Simulation summary

When LaCe2In2 in Imm2 is calculated with PET-OMat-S (machine-learned potential) (remark: doubtful: the cell and its end members may not have kept one structure), the energy of mixing ΔE_mix (reference states: La3In2 and Ce3In2, both in space group Immm) is 11.24 meV per atom.